Simulation summary

CoNdSi₃ (space group #107) | PBEsol+DMFT (remark: 4f levels left out) | calculated energy gap 0.00 eV
Ga₂Ca₃O₆ (space group #139) | evGW0@PBEsol | calculated energy gap 3.55 eV
Cs2AuBr (space group P4/mmm) | GGA-PBEsol | m_e* 0.31 m_0
Al₄Zr₅Hf₃ (space group #8) | GGA-PBEsol | compression modulus 105 GPa